Crystal, Symmetry, Theory, Result
Ni2AuSn4, R-3m, r2SCAN meta-GGA, computed electronic band gap 0.00 eV
Ca3RuGa3, C2/m, r2SCAN meta-GGA, ⟨V_Bader⟩(Ca) 15.6 Å³; ⟨V_Bader⟩(Ru) 26.3 Å³; ⟨V_Bader⟩(Ga) 30.4 Å³
Mn2Te3, C2/m, r2SCAN+rVV10, ρλ product along the least favorable axis 42.6 ×10⁻¹⁶ Ω m²; transport spin polarization P_t 99 %
C6H10Ba2O12S2, P21/m, r2SCAN+rVV10 shifted to the HSE06 gap, n at 589 nm along the indicatrix axis 32° from the crystallographic c axis 1.59; 589 nm refractive index along an indicatrix axis inclined at 36° to a 1.75; n_b(589 nm) 1.85